Compound & Space group & Case & Theory & Remark & Result \\
\hline
Os & P63/mmc & Rh migration by the vacancy mechanism, on Os's site, paired with a vacancy of Os & RPBE on r2SCAN geometries & not checked against measurements & activation energy for migration within the (001) plane 2.98 eV; upper bound on the 3D migration barrier 3.15 eV; E$_{saddle}$,max (solute hops) − E$_{min}$ (solute–vacancy pair) 2.49 eV; solute–vacancy binding energy (positive = attractive) 0.18 eV \\
diffusion of the interstitial N in bulk Al3Sc & - & - & rev-vdW-DF2 & the same calculation in r2SCAN missed its lab check & E$_{mig}$ 0.96 eV \\
HfN & Fm-3m & Bi migration by the vacancy mechanism, on Hf's site, paired with a vacancy of Hf & PBEsol on r2SCAN geometries & not checked against measurements; activation energies built on it missed their lab check & migration barrier in all three dimensions 4.83 eV; E$_{saddle}$,max (solute hops) − E$_{min}$ (solute–vacancy pair) 2.11 eV \\
diffusion of the pair of substitutional C and a vacancy on Si sites in bulk fluorite CoSi2 & - & - & DFT-PBEsol & not checked against measurements & E$_{mig}$ 1.37 eV \\
TaN & P-62m & Rh migration by the interstitial mechanism & RPBE on r2SCAN geometries & not checked against measurements & activation energy for migration in the [001] direction 2.57 eV; upper bound on the 3D migration barrier 3.10 eV; ΔE (true interstitial − most stable form, on a host atom's site) 0.79 eV; activation energy for migration as a true interstitial, with no stop on a host atom's site 1.77 eV \\
hexagonal AlTa$_2$C & P6$_3$/mmc & interstitial Au (Au$_{i}$) diffusion & RPBE on r2SCAN geometries & not checked against measurements & activation energy for migration within the (001) plane 0.32 eV; upper bound on the 3D migration barrier 11.02 eV; solution energy at the highest saddle point, relative to bulk Au 1.69 eV \\
tetragonal Al$_3$Ti & I4/mmm & Mo diffusion via vacancies, from substitutional Mo on the Al sublattice plus an Al vacancy, the most stable pair having Mo on an Ti site & optB86b-vdW on r2SCAN geometries & not checked against measurements; a lower, disordered structure isn't counted; an upper bound; activation energies built on it missed their lab check & activation energy for migration within the (001) plane 1.60 eV; upper bound on the 3D migration barrier 2.00 eV; E$_{saddle}$,max (solute hops) − E$_{min}$ (solute–vacancy pair) 1.26 eV \\
Ru2Al3 & I4/mmm & Si migration by the vacancy mechanism, on Al's site, paired with a vacancy of Al & PBEsol on r2SCAN geometries & not checked against measurements; activation energies built on it missed their lab check & activation energy for migration within the (001) plane 1.28 eV; upper bound on the 3D migration barrier 3.47 eV; E$_{saddle}$,max (solute hops) − E$_{min}$ (solute–vacancy pair) 1.28 eV \\
RuSi & Pm-3m & Rh migration by the vacancy mechanism, on Ru's site, paired with a vacancy of Ru & PBEsol on r2SCAN geometries & not checked against measurements; an upper bound; sensitive to the numerical settings; activation energies built on it missed their lab check & migration barrier in all three dimensions 4.08 eV; E$_{saddle}$,max (solute hops) − E$_{min}$ (solute–vacancy pair) 3.24 eV \\
hexagonal MoC & P$\bar{6}$m2 & Ga diffusion via vacancies, on the C sublattice, in a pair with one C vacancy & RPBE on r2SCAN geometries & not checked against measurements; activation energies built on it missed their lab check & activation energy for migration within the (001) plane 2.12 eV; upper bound on the 3D migration barrier 4.69 eV; E$_{saddle}$,max (solute hops) − E$_{min}$ (solute–vacancy pair) 1.54 eV \\
V2AlC & P63/mmc & W migration by the vacancy mechanism, on Al's site, paired with a vacancy of Al & DFT-r2SCAN & not checked against measurements; activation energies built on it missed their lab check & activation energy for migration within the (001) plane 1.52 eV; E$_{saddle}$,max (solute hops) − E$_{min}$ (solute–vacancy pair) 1.52 eV \\
anatase TiO$_2$ & I4$_1$/amd & interstitial Ag (Ag$_{i}$) diffusion, path: the lowest for long-range travel, charge +1 & DFT-r2SCAN & not checked against measurements & E$_{mig}$ 0.83 eV; activation volume for migration (positive when the barrier increases with pressure) 5.3 Å3; slope of migration energy vs. tensile biaxial strain in the (001) plane 35 meV/%; minimum strain derivative of the migration barrier over orientations, uniaxial stress along [100] (tensile strain positive) -105 meV/%; maximum strain derivative of the migration barrier over orientations, uniaxial stress along [100] (tensile strain positive) 133 meV/% \\
hexagonal TaSi$_2$ & P6$_2$22 & interstitial Cr (Cr$_{i}$) diffusion & optB86b-vdW on r2SCAN geometries & not checked against measurements; a lower path may be missing & activation energy for migration in the [001] direction 1.83 eV; migration barrier in all three dimensions 2.20 eV; solution energy at the highest saddle point, relative to bulk Cr 4.61 eV \\
hexagonal NbN & P$\bar{6}$m2 & interstitial Rh (Rh$_{i}$) diffusion & RPBE on r2SCAN geometries & not checked against measurements & activation energy for migration within the (001) plane 2.00 eV; migration barrier in all three dimensions 2.68 eV; solution energy at the highest saddle point, relative to bulk Rh 11.56 eV \\
cubic Mo$_3$Si & Pm$\bar{3}$n & Ga diffusion via vacancies, on the Mo sublattice, in a pair with one Mo vacancy & PBEsol on r2SCAN geometries & not checked against measurements; an upper bound; activation energies built on it missed their lab check & migration barrier in all three dimensions 2.44 eV; E$_{saddle}$,max (solute hops) − E$_{min}$ (solute–vacancy pair) 1.04 eV \\
hexagonal VN & P$\bar{6}$m2 & Os diffusion via vacancies, on the V sublattice, in a pair with one V vacancy & PBEsol on r2SCAN geometries & not checked against measurements; activation energies built on it missed their lab check & activation energy for migration in the [001] direction 3.13 eV; upper bound on the 3D migration barrier 4.13 eV; E$_{saddle}$,max (solute hops) − E$_{min}$ (solute–vacancy pair) 2.12 eV \\
cubic AlIr & Pm$\bar{3}$m & Fe diffusion via vacancies, on the Ir sublattice, in a pair with one Ir vacancy & PBEsol on r2SCAN geometries & not checked against measurements; an upper bound; activation energies built on it missed their lab check & migration barrier in all three dimensions 4.67 eV; E$_{saddle}$,max (solute hops) − E$_{min}$ (solute–vacancy pair) 3.52 eV \\
tetragonal IrO$_2$ & P4$_2$/mnm & interstitial Co (Co$_{i}$) diffusion & optB86b-vdW on r2SCAN geometries & not checked against measurements & activation energy for migration in the [001] direction 0.37 eV; migration barrier in all three dimensions 2.36 eV; solution energy at the highest saddle point, relative to bulk Co 2.96 eV \\
cubic HfC & Fm$\bar{3}$m & Cr diffusion via vacancies, on the Hf sublattice, in a pair with one Hf vacancy & RPBE on r2SCAN geometries & not checked against measurements; a lower path may be missing; activation energies built on it missed their lab check & migration barrier in all three dimensions 4.86 eV; E$_{saddle}$,max (solute hops) − E$_{min}$ (solute–vacancy pair) 4.45 eV \\
hexagonal TiB$_2$ & P6/mmm & Mg diffusion via vacancies, on the Ti sublattice, in a pair with one Ti vacancy & optB86b-vdW on r2SCAN geometries & not checked against measurements; activation energies built on it missed their lab check & activation energy for migration within the (001) plane 5.58 eV; upper bound on the 3D migration barrier 8.54 eV; E$_{saddle}$,max (solute hops) − E$_{min}$ (solute–vacancy pair) 2.69 eV \\
orthorhombic MoN & Pnma & interstitial Ta (Ta$_{i}$) diffusion, lattice constants b < c < a & PBEsol on r2SCAN geometries & not checked against measurements; the perfect host can distort, which makes this less sure & activation energy for migration in the [100] direction 2.19 eV; migration barrier in all three dimensions 2.72 eV; solution energy at the highest saddle point, relative to bulk Ta 9.41 eV; ΔE (true interstitial − most stable form, on a host atom's site) 1.79 eV; activation energy for migration as a true interstitial, with no stop on a host atom's site 3.83 eV \\
hexagonal AlTi$_2$N & P6$_3$/mmc & Re diffusion via vacancies, on the Al sublattice, in a pair with one Al vacancy & RPBE on r2SCAN geometries & not checked against measurements; activation energies built on it missed their lab check & activation energy for migration within the (001) plane 1.03 eV; E$_{saddle}$,max (solute hops) − E$_{min}$ (solute–vacancy pair) 1.03 eV \\
hexagonal Pd$_2$Si & P$\bar{6}$2m & In diffusion via vacancies, on the Pd sublattice, in a pair with one Pd vacancy & PBEsol on r2SCAN geometries & not checked against measurements; activation energies built on it missed their lab check & activation energy for migration within the (001) plane 1.35 eV; upper bound on the 3D migration barrier 1.76 eV; E$_{saddle}$,max (solute hops) − E$_{min}$ (solute–vacancy pair) 1.35 eV \\
Ta2N & P-31m & Rh migration by the vacancy mechanism, on Ta's site, paired with a vacancy of Ta & DFT-r2SCAN & not checked against measurements; activation energies built on it missed their lab check & activation energy for migration within the (001) plane 3.24 eV; upper bound on the 3D migration barrier 3.84 eV; E$_{saddle}$,max (solute hops) − E$_{min}$ (solute–vacancy pair) 1.71 eV \\
tetragonal Al$_3$Nb & I4/mmm & Va$_{Al}$ migration, self-diffusion & optB86b-vdW on r2SCAN geometries & not checked against measurements; activation energies built on it missed their lab check & activation energy for migration within the (001) plane 0.84 eV; upper bound on the 3D migration barrier 1.13 eV \\
ZrB2 & P6/mmm & In migration by the interstitial mechanism & RPBE on r2SCAN geometries & not checked against measurements; a lower path may be missing & activation energy for migration within the (001) plane 3.82 eV \\
orthorhombic RhSi & Pnma & interstitial Al (Al$_{i}$) diffusion, b is the shortest and c the longest lattice vector & PBEsol on r2SCAN geometries & not checked against measurements & activation energy for migration in the [010] direction 0.31 eV; activation energy for migration within the (100) plane 0.68 eV; migration barrier in all three dimensions 1.64 eV; solution energy at the highest saddle point, relative to bulk Al 2.43 eV; ΔE (true interstitial − most stable form, on a host atom's site) 0.13 eV; activation energy for migration as a true interstitial, with no stop on a host atom's site 2.06 eV \\
cubic AlSc & Pm$\bar{3}$m & Pt diffusion via vacancies, on the Al sublattice, in a pair with one Al vacancy & PBEsol on r2SCAN geometries & not checked against measurements; the whole cell distorts, so it may depend on the cell's size; an upper bound; activation energies built on it missed their lab check & migration barrier in all three dimensions 2.72 eV; E$_{saddle}$,max (solute hops) − E$_{min}$ (solute–vacancy pair) 2.24 eV \\
cubic NiSi$_2$ & Fm$\bar{3}$m & interstitial Sb (Sb$_{i}$) diffusion & RPBE on r2SCAN geometries & not checked against measurements & migration barrier in all three dimensions 1.47 eV; solution energy at the highest saddle point, relative to bulk Sb 6.68 eV \\
diffusion of the pair of substitutional S and a vacancy on Cu sites along the (211) twin boundary in θ-CuAl2 & - & - & DFT-r2SCAN & not checked against measurements; the defect's lowest form includes an antisite, and might come apart; a path might leave an antisite behind; a lower path may exist & migration barrier E$_m$, [01$\bar{1}$] direction 1.42 eV; in-plane hopping barrier perpendicular to [01$\bar{1}$] 1.42 eV; lowest activation energy for migration along the boundary minus that in the bulk 0.11 eV; migration barrier in the easiest direction minus the bulk's, plus the segregation energy -0.69 eV \\
hexagonal Ti & P6$_3$/mmc & interstitial Zn (Zn$_{i}$) diffusion & DFT-r2SCAN & not checked against measurements; activation energies built on it missed their lab check & migration barrier in all three dimensions 0.51 eV; activation energy for migration as a true interstitial, with no stop on a host atom's site 0.20 eV \\
tetragonal GeO$_2$ & - & Va$_{O}$-mediated S$_{O}$ diffusion, path: the lowest for long-range travel within one plane, charge +2 & DFT-PBEsol & not checked against measurements & E$_{mig}$ 1.97 eV \\